DFT results

At the PBEsol level, Ru2ZnSi (P4/mmm) shows a mean atomic volume of 12.8 Å^3/atom. At the HSE06@PBE level, a sheet of 1T-SnSe2 (P-3m1) (4 layers) shows a computed lowest direct band-gap energy E_dir of 1.464 eV. In the lab, bulk SnSe2 (CdI2 type (C6), P-3m1) shows a smallest direct gap of 1.62 eV (direct transition, optical absorption). According to r²SCAN, Zr4Sc2GaTe2 (Amm2) has an avg. distance from Zr to its 11 NNs of 3.171 Å. At the PBEsol level, the (001) surface of bcc iron (Im-3m) (12.5 Å film) shows a nearest-neighbor distance averaged over all atoms of 2.403 Å, a separation of the film's two opposite outermost atomic planes of 11.13 Å and a smallest interatomic separation of 2.397 Å.